crystal; symmetry; case; theory; remark; net magnetic moment [μB per atom]
iron gold fluoride (FeAu3F7); Cmmm, No. 65; -; DFT (PBEsol); -; 0.38
CsCl-type MnRh; -; -; HISS; -; 2.42
BaAg2MnSe4; I222; on the lattice of BaAg2MnS4; r2SCAN meta-GGA; -; 0.43
WIr3Co2; C2/m; -0.75% uniaxial strain along [001]; DFT (PBEsol); doubtful; 0.36
Y-Hf-Mn compound YHf4Mn5; P4/mmm, No. 123; -; r2SCAN meta-GGA; -; 0.79
Nb-Mn-Fe compound NbMn2Fe; P4/mmm, No. 123; -; WC; -; 0.95
tantalum vanadium oxide (TaV3O8); R-3, No. 148; -; r2SCAN+SOC; -; 0.33
manganese mononitride; I4/mmm, No. 139; -; TM; -; 0.00
Co-Ni compound CoNi5; P4/mmm, No. 123; biaxially strained by +0.5% in the (001) plane; AM05; -; 0.78
beta-manganese(IV) oxide; P4_2/mnm, No. 136; biaxially strained by +1.5% in the (001) plane; SCAN; -; 0.00
B2 Co1 O6 Sr2; C2/m, No. 12; biaxially strained by +3% in the (001) plane; HSE06 hybrid DFT; -; 0.27
Mn-Fe-Pt-Ni compound MnFe2PtNi4; P4/mmm, No. 123; -; mBEEF; -; 1.60